Simulation summary

Q: What does r²SCAN give for CaIrAs (Pnma)?
A: The mass density is 9.16 g cm⁻³, the energy above the convex hull of competing phases is 72 meV/atom, the crystal binding energy relative to isolated atoms is 4.84 eV atom⁻¹ and the density of states at the Fermi level is 0.34 per eV per atom.

Task: estimate the r²SCAN result for Al2O3 (Pm).
Answer: mass density 3.42 g cm⁻³, energy above the convex hull of competing phases 70 meV/atom and crystal binding energy relative to isolated atoms 6.38 eV atom⁻¹
Experiment gives Al2O3 (phase not stated) a density of 4 g/cm³ (fibre) and a cohesive energy of 6.33 eV per atom (atomization enthalpy at 298 K, from measured heats, thermochemical cycle).

Task: estimate the r2SCAN+D4 result for GeTeO₄ (P2₁/m).
Answer: mass density 5.08 g cm⁻³ and energy above the convex hull of competing phases 81 meV/atom

Q: What does r2SCAN+rVV10 give for KCsO (P2₁3)?
A: The mass density is 3.99 g cm⁻³, the energy above the convex hull of competing phases is 44 meV/atom and the crystal binding energy relative to isolated atoms is 2.68 eV atom⁻¹.

Task: estimate the r²SCAN result for IrOsSiP₇ (Pc).
Answer: mass density 6.62 g cm⁻³, energy above the convex hull of competing phases 49 meV/atom and crystal binding energy relative to isolated atoms 4.87 eV atom⁻¹

Task: estimate the r2SCAN+rVV10 result for GaP.
Answer: mass density 4.16 g cm⁻³, energy above the convex hull of competing phases -438 meV/atom and crystal binding energy relative to isolated atoms 3.80 eV atom⁻¹
As measured, it has a density of 4.1297 g/cm³ (single crystal, 300 K) and a cohesive energy of 165.8 kcal/mol.

Task: estimate the r2SCAN+rVV10 result for Ti₂₇S₅₂ (C2).
Answer: mass density 3.14 g cm⁻³, energy above the convex hull of competing phases 17 meV/atom, crystal binding energy relative to isolated atoms 5.22 eV atom⁻¹ and density of states at the Fermi level 0.39 per eV per atom

Q: What does r2SCAN+rVV10 give for Hg₃Bi₂OF₁₀ (P1)?
A: The mass density is 9.02 g cm⁻³, the energy above the convex hull of competing phases is 36 meV/atom and the crystal binding energy relative to isolated atoms is 3.18 eV atom⁻¹.

Q: What does r²SCAN give for Cu₂NbLi (I4̄)?
A: The mass density is 6.51 g cm⁻³, the energy above the convex hull of competing phases is 156 meV/atom, the crystal binding energy relative to isolated atoms is 3.82 eV atom⁻¹ and the density of states at the Fermi level is 0.52 per eV per atom.

Task: estimate the r2SCAN+rVV10 result for HgMgGe₂P₄ (I4̄).
Answer: mass density 4.67 g cm⁻³, energy above the convex hull of competing phases 48 meV/atom and crystal binding energy relative to isolated atoms 3.31 eV atom⁻¹

Task: estimate the r2SCAN+rVV10 result for Ac4O5S (P-3m1).
Answer: mass density 8.50 g cm⁻³, energy above the convex hull of competing phases 4 meV/atom and crystal binding energy relative to isolated atoms 6.82 eV atom⁻¹

Q: What does r²SCAN give for PbO (P4/nmm)?
A: The mass density is 8.74 g cm⁻³, the energy above the convex hull of competing phases is -196 meV/atom and the crystal binding energy relative to isolated atoms is 4.08 eV atom⁻¹.
As measured, it has a density of 9.14 g/cm³ (litharge, tetragonal, specific gravity) and a cohesive energy of 3.4214 eV per atom (red, 0 K).

Task: estimate the r²SCAN result for GaAlSeS (R3m).
Answer: mass density 3.58 g cm⁻³, energy above the convex hull of competing phases 50 meV/atom and crystal binding energy relative to isolated atoms 3.83 eV atom⁻¹

Task: estimate the r²SCAN result for CsBiO3 (P63/mmc).
Answer: mass density 5.91 g cm⁻³, energy above the convex hull of competing phases 110 meV/atom and crystal binding energy relative to isolated atoms 3.43 eV atom⁻¹

Task: estimate the r²SCAN result for ZnSiAs₂ (Pna2₁).
Answer: mass density 4.70 g cm⁻³, energy above the convex hull of competing phases 8 meV/atom and crystal binding energy relative to isolated atoms 3.23 eV atom⁻¹
Experimentally, ZnSiAs2 (chalcopyrite, I-42d) has a density of 4.7 g/cm³.

Q: What does r2SCAN+rVV10 give for BeCdTe₂ (I4̄2d)?
A: The mass density is 5.63 g cm⁻³, the energy above the convex hull of competing phases is 18 meV/atom and the crystal binding energy relative to isolated atoms is 3.03 eV atom⁻¹.

Task: estimate the r²SCAN result for Ba₁₈Bi₁₁O₄₈P (P1).
Answer: mass density 6.64 g cm⁻³, energy above the convex hull of competing phases 78 meV/atom and crystal binding energy relative to isolated atoms 4.62 eV atom⁻¹

Task: estimate the r2SCAN+rVV10 result for InScS₃ (P3m1).
Answer: mass density 3.63 g cm⁻³, energy above the convex hull of competing phases 52 meV/atom and crystal binding energy relative to isolated atoms 4.66 eV atom⁻¹

Q: What does r²SCAN give for Al7C3N3 (P63mc)?
A: The mass density is 3.09 g cm⁻³, the energy above the convex hull of competing phases is 71 meV/atom and the crystal binding energy relative to isolated atoms is 5.60 eV atom⁻¹.
In experiments on it, the density is 3.046 g/cm³.

Task: estimate the r²SCAN result for Os₃Ti₂Si (Cmmm).
Answer: mass density 13.82 g cm⁻³, energy above the convex hull of competing phases 31 meV/atom, crystal binding energy relative to isolated atoms 7.11 eV atom⁻¹ and density of states at the Fermi level 0.09 per eV per atom

Task: estimate the r²SCAN result for ZnGe₂Te (P3̄m1).
Answer: mass density 5.38 g cm⁻³, crystal binding energy relative to isolated atoms 2.92 eV atom⁻¹ and density of states at the Fermi level 0.50 per eV per atom

Q: What does HSE give for AlRu₆ZrC₂ (Fm3̄m)?
A: The mass density is 9.66 g cm⁻³ and the energy above the convex hull of competing phases is 63 meV/atom.

Q: What does r²SCAN give for Ba7Sr16MgFe16N32 (P1)?
A: The mass density is 4.60 g cm⁻³, the energy above the convex hull of competing phases is 44 meV/atom and the crystal binding energy relative to isolated atoms is 4.44 eV atom⁻¹.

Task: estimate the r2SCAN+rVV10 result for Ga₉Ba₁₁C₆₀ (Amm2).
Answer: mass density 3.92 g cm⁻³, energy above the convex hull of competing phases 45 meV/atom, crystal binding energy relative to isolated atoms 6.59 eV atom⁻¹ and density of states at the Fermi level 0.26 per eV per atom

Q: What does r2SCAN+U give for Sr16Cr7SnW8O48 (R3)?
A: The mass density is 6.93 g cm⁻³ and the energy above the convex hull of competing phases is 53 meV/atom.

Q: What does r2SCAN+U give for Sc₂MnLi₂O₅ (C2/m)?
A: The mass density is 3.89 g cm⁻³ and the energy above the convex hull of competing phases is 30 meV/atom.

Task: estimate the r²SCAN result for MgSrO₂ (Pnma).
Answer: mass density 4.33 g cm⁻³, energy above the convex hull of competing phases 104 meV/atom and crystal binding energy relative to isolated atoms 5.17 eV atom⁻¹

Task: estimate the r²SCAN result for TiScY₂Ge₂ (Cmcm).
Answer: mass density 5.17 g cm⁻³, energy above the convex hull of competing phases 9 meV/atom, crystal binding energy relative to isolated atoms 4.94 eV atom⁻¹ and density of states at the Fermi level 0.47 per eV per atom

Q: What does r2SCAN+rVV10 give for CsYAl4CTe6 (F-43m)?
A: The mass density is 4.75 g cm⁻³ and the crystal binding energy relative to isolated atoms is 4.01 eV atom⁻¹.

Task: estimate the r²SCAN result for GaBa₂SbO₆ (Fm3̄m).
Answer: mass density 7.13 g cm⁻³, energy above the convex hull of competing phases -7 meV/atom and crystal binding energy relative to isolated atoms 5.07 eV atom⁻¹

Task: estimate the r²SCAN result for Al₂CaO₄ (Pmmn).
Answer: mass density 3.48 g cm⁻³, energy above the convex hull of competing phases 13 meV/atom and crystal binding energy relative to isolated atoms 6.26 eV atom⁻¹
Measurements on Al2CaO4 (P21/c) find a density of 2.98 g/cm³.

Task: estimate the r²SCAN result for ScBe₃N₃ (P6₃/mmc).
Answer: mass density 3.32 g cm⁻³ and crystal binding energy relative to isolated atoms 5.65 eV atom⁻¹